| Formula | Symmetry | Theory | Formation enthalpy [eV/atom] |
|---|---|---|---|
| Tl2NpO2F4 | C2/m | r²SCAN | -2.71 |